{"compound": "amorphous HfSiO4", "system": "reaction Si-O + HCl → Si-Cl + H-O of one molecule with one Si-O bond, at one 1.65 Å bond picked as typical, with the attacked Si bonded to 4 O, and the leaving O to 1 Si and 2 Hf at angles of 125° and 137° to the bond", "method": "r2SCAN on r2SCAN+rVV10 geometries", "remark": "not checked against measurements; a learned potential made the glass; the search is unsure in glasses with a metal", "energy of the molecule beside the bond before it reacts (relative to the free gas and the empty glass) [eV]": 1.34}